Computed values

tetragonal AcNiGe$_{3}$ (I4mm, tetragonal), H in an interstitial position (H$_\text{i}$) by DFT (LDA) → interstitial hydrogen binding energy -0.48 eV, excess volume of the cell with one added H atom over the pristine cell 4.0 Å^3, change in total magnetization of the cell upon insertion of one H atom 0.00 μ_B